When the ionizing electron–Cr(PF3)3 collision producing Cr(PF3)2 + PF3⁺ + 2e in the gas phase is calculated with r2SCAN-D4//ωB97X-D3(BJ) (remark: not checked against measurements; a ground state's spin is unsure), the thermochemical threshold energy at 0 K is 12.34 eV. We ran PBE0-D3(BJ)//ωB97X-D3(BJ) on the gas-phase ion-pair formation e⁻ + GaMe2(Me-amd) → GaMe(Me-amd)⁺ + CH3⁻ + e⁻ (Me-amd: N,N'-dimethylacetamidinato) (remark: not checked against measurements) and found that its thermochemical threshold energy at 0 K is 8.41 eV. When the gas-phase DEA reaction MoO(OH) + e⁻ → Mo(OH) + O⁻ is calculated with r2SCAN-D4//ωB97X-D3(BJ) (remark: not checked against measurements), the thermochemical threshold energy at 0 K is 5.19 eV. When dissociative electron attachment to gas-phase ReF4 yielding ReF3⁻ + F is calculated with B2GP-PLYP-D3(BJ)//ωB97X-D3(BJ) (remark: not checked against measurements), the thermochemical threshold energy at 0 K is 2.71 eV. We ran ωB97M-V//ωB97X-D3(BJ) on the gas-phase ion-pair formation e⁻ + Si(allyl)(OMe)3 → Si(OMe)3⁺ + allyl⁻ + e⁻ (remark: not checked against measurements) and found that its thermochemical threshold energy at 0 K is 8.99 eV. When the gas-phase dissociative electron attachment e⁻ + CuCp(PF3) → Cu(PF3)⁻ + Cp is calculated with r2SCAN-D4//ωB97X-D3(BJ) (remark: not checked against measurements), the thermochemical threshold energy at 0 K is 2.53 eV. When NH⁻ formation from HNCO by gas-phase DEA with loss of neutral CO (parent molecule: isocyanic acid) is calculated with ωB97M-V//ωB97X-D3(BJ) (remark: not checked against measurements), the thermochemical threshold energy at 0 K is 3.44 eV. When the gas-phase ion-pair formation e⁻ + EtCOMe → CH3CHC(O)CH3⁺ (rearranged) + H⁻ + e⁻ (parent molecule: 2-butanone) is calculated with PBE0-D3(BJ)//ωB97X-D3(BJ) (remark: not checked against measurements), the thermochemical threshold energy at 0 K is 10.08 eV. We ran CCSD(T)//ωB97X-D3(BJ) on electron-impact cracking of GeF3(NH2) gas to GeF3⁺ + NH2 + 2e⁻ (remark: not checked against measurements) and found that its thermochemical threshold energy at 0 K is 14.02 eV. We ran B2GP-PLYP-D3(BJ)//ωB97X-D3(BJ) on the gas-phase dissociative ionization e⁻ + MgEtCl → MgCl + C2H5⁺ + 2 e⁻ (remark: not checked against measurements) and found that its thermochemical threshold energy at 0 K is 10.42 eV. When the gas-phase dissociative ionization e⁻ + MoCp(allyl)(CO) → MoCp(CO)⁺ + allyl + 2 e⁻ is calculated with r2SCAN-D4//ωB97X-D3(BJ) (remark: not checked against measurements; a ground state's spin is unsure), the thermochemical threshold energy at 0 K is 9.69 eV. We ran B2GP-PLYP-D3(BJ)//ωB97X-D3(BJ) on the gas-phase dissociative ionization e⁻ + CH2=CF → CH2C + F⁺ + 2 e⁻ (parent molecule: 1-fluorovinyl radical) (remark: not checked against measurements) and found that its thermochemical threshold energy at 0 K is 21.27 eV.